{"compound": "mono-H-terminated Si(111), one H per top-layer Si", "system": "etch step I(g) → I (on the site's own Ge), with the surface's Ge-I parted (the first reaction of I• near the Ge-Si back bond of (*Si)GeI3), 1.15 nm² cell", "method": "transition-state theory on rev-vdW-DF2//r2SCAN+rVV10", "remark": "r2SCAN+rVV10 missed its lab check on barriers; a barrierless path may exist; another bond may react more easily; semilocal DFT tends to lower or remove radicals' barriers", "log10 of the surface reaction rate constant in s⁻¹ at 25 °C, from the adsorbed state": 2.6, "log10 of the surface reaction rate constant in s⁻¹ at 250 °C, from the adsorbed state": 6.9, "log10 of the surface reaction rate constant in s⁻¹ at 600 °C, from the adsorbed state": 9.2}
{"compound": "otherwise clean Si(001)-2×1, with one Ge atom just under the site", "system": "reaction SiH2* → SiH* + H* (decomposition of an adsorbed fragment; the group's H moves to a surface Si atom that is bonded to its site) bridging neighbouring atoms of two dimers in one row (Si and Si), 2.36 nm² cell", "method": "transition-state theory on HSE06-D3(BJ)//r2SCAN+rVV10", "remark": "r2SCAN+rVV10 missed its lab check on barriers; a state with two lone dangling bonds may have a lower, spin-polarized form", "base-10 logarithm of the barrier-crossing rate constant in s⁻¹ at 400 °C": 5.7, "base-10 logarithm of the barrier-crossing rate constant in s⁻¹ at 600 °C": 7.4, "base-10 logarithm of the barrier-crossing rate constant in s⁻¹ at 800 °C": 8.5, "base-10 logarithm of the barrier-crossing rate constant in s⁻¹ at 1000 °C": 9.2}
{"compound": "α-cristobalite SiO2(101) with 4.9 single silanols per nm²", "system": "reaction O-MoCl4* + BH3 → O-MoHCl3* + BH2Cl (ligand swap with a co-reactant; following O-H* + MoCl5 → O-MoCl4* + HCl; the grafted Mo is bonded to one O of the surface), 1.63 nm² cell", "method": "transition-state theory on RPBE//r2SCAN+rVV10", "remark": "not checked against measurements; the products lie above the transition state", "log10 of the surface reaction rate constant in s⁻¹, starting from the adsorbed state, at 400 °C": 8.5}